Computed values

According to RPBE + transition-state theory with r2SCAN vibrations, TiSi [Pnma] (0.2 at.% excess Si) (remark: the same calculation in r2SCAN missed its lab check on diffusion in compounds; leaves out a mechanism that could be faster; a lower path may exist) has an Arrhenius activation energy of the b-axis net-transport diffusion coefficient (not the tracer one) of Ti at 300 °C of 2.54 eV, a log₁₀ of the b-axis Ti diffusivity for net mass transport (not the tracer diffusivity) in cm²/s at 100 °C of -39.4, a log₁₀ of the b-axis Ti diffusivity for net mass transport (not the tracer diffusivity) in cm²/s at 300 °C of -27.4 and a log₁₀ of the b-axis Ti diffusivity for net mass transport (not the tracer diffusivity) in cm²/s at 400 °C of -24.1.

At the r2SCAN + transition-state theory with r2SCAN vibrations level, orthorhombic TiSi₂ [No. 63] (stoichiometric composition) (remark: this method missed its lab check on diffusion in compounds; leaves out a mechanism that could be faster; a lower path may exist) shows an E_a of Ti net-transport diffusivity (not tracer) at 300 °C, ∥ c of 4.22 eV, a log₁₀(D_c / cm² s⁻¹) for net Ti transport at 100 °C (non-tracer) of -56.3, a log₁₀(D_c / cm² s⁻¹) for net Ti transport at 300 °C (non-tracer) of -36.4, a log₁₀(D_c / cm² s⁻¹) for net Ti transport at 400 °C (non-tracer) of -30.9, a D_0 of Ti for net transport (not tracer), ∥ c of 6 cm²/s and an activation volume ΔV* of the net-transport diffusion coefficient of Ti along c (not the tracer coefficient) of 1.58 atomic volumes.

At the r2SCAN + transition-state theory with r2SCAN vibrations level, hexagonal Ti₅Si₃ [No. 193] (0.2 atomic percent excess titanium) (remark: this method missed its lab check on diffusion in compounds; uses lower magnetic states in which it wasn't relaxed; a lower path may exist) shows an E_a of Ti net-transport diffusivity (not tracer) at 300 °C, ∥ c of 2.74 eV, a log₁₀(D_c / cm² s⁻¹) for net Ti transport at 100 °C (non-tracer) of -38.4, a log₁₀(D_c / cm² s⁻¹) for net Ti transport at 300 °C (non-tracer) of -25.5, a log₁₀(D_c / cm² s⁻¹) for net Ti transport at 400 °C (non-tracer) of -21.9, a D_0 of Ti for net transport (not tracer), ∥ c of 0.04 cm²/s and an activation volume ΔV* of the net-transport diffusion coefficient of Ti along c (not the tracer coefficient) of -0.10 atomic volumes.